Computed values

r2SCAN+rVV10 run on SiO2(0001) α-quartz surface bearing 9.7 F atoms per square nanometre, after each of 4.2 O atoms per square nanometre was swapped for 2 F atoms, 1.44 nm² surface cell (remark: from a provisional projection) finished: average F–Si ICOHP of added F bonded to 1 Si = -9.17 eV, mean BO(F–Si) by ICOBI, added F bonded to 1 Si = 0.68
PBEsol ΔSCF on HSE06 geometries run on model 2 of the amorphous SiO2/amorphous InGaZnO4 heterostructure, O atom (bonded to 1 Si at 1.64 Å, 1 In at 2.11 Å and 1 Zn at 2.18 Å; 2.9 Å from the defect's centre; 0.4 Å into the amorphous InGaZnO4 from the interface) at N on O's site with added H (charge 0; 0.6 Å into the amorphous InGaZnO4 from the interface) in a stack (remark: atoms' shifts narrowly missed their lab check; one small model of the interface) finished: defect-induced shift in the O 1s binding energy of the same atom = -0.09 eV, initial-state component of the O 1s CLS vs. the same atom in the defect-free cell = -0.07 eV, final-state term of ΔEB(O 1s) relative to the same atom in the defect-free model = -0.02 eV
r2SCAN+rVV10 run on initially bare Ru(10-10), after adsorbing 6.5 N per nm², 0.92 nm² cell (remark: r2SCAN+rVV10's magnetism here may be an artefact; this method missed its lab check on level shifts) finished: work function = 5.66 eV, work function change relative to the unmodified surface = 0.80 eV
DFT-HSE06 run on monoclinic (P21/c) Hf0.5Zr0.5O2 with N on 3.12% of the anion sites and F on 3.12% of the anion sites, fully relaxed, single Hf16Zr16O60N2F2 SQS (remark: not checked against measurements) finished: calculated energy band gap (counting any defect levels) = 5.16 eV